Ca2Pt3Sb (space group R-3m), neutral Ca-on-Sb antisite, 24-atom cell, from the pure elements by DFT-HSE06 (remark: doubtful: it includes the strain energy of another functional's geometry) => formation energy 1.75 eV
TaRu2RhAl2 (space group P4mm), neutral vacancy on the Ru sublattice (site 4 of 4), pure-element reservoirs, 48-atom supercell by DFT-PBEsol (remark: doubtful) => formation energy 1.46 eV
CaNi2In2 (space group I4/mmm), neutral Ca on the In site, pure-element reservoirs, 25-atom supercell by PET-OMat-S (machine-learned potential) => formation energy 0.33 eV
Ti2Se3 (space group R-3), neutral Ti vacancy (site 2 of 3), 30-atom cell, Ti-rich by SevenNet-0 (machine-learned potential) => formation energy 2.39 eV
Sr2Pt3AuAs4 (space group P-4m2), neutral Sr on the Pt site (4-fold site), pure-element reservoirs, 40-atom supercell by DFT-PBEsol => formation energy -0.26 eV
Mg2Rh (space group Cmcm), neutral O at an interstitial site, 36-atom simulation cell, Mg-rich chemical potentials by DFT-r2SCAN => formation energy -2.97 eV
InGa3Te2Se2 (space group P3m1), neutral In on the Se site (site 3 of 4), pure-element reservoirs, 48-atom supercell by rVV10 => formation energy 2.24 eV
AuAl7 (space group Fm-3m), neutral C interstitial, 64-atom cell, Au-rich by LAK (remark: doubtful: it includes the strain energy of another functional's geometry) => formation energy 1.24 eV